Experiment gives WO3 (P21/c) a formation enthalpy of -201.45 kcal/mol (298 K, yellow form). r2SCAN gives WO3 (P4/nmm) a formation energy of -2.26 eV per atom.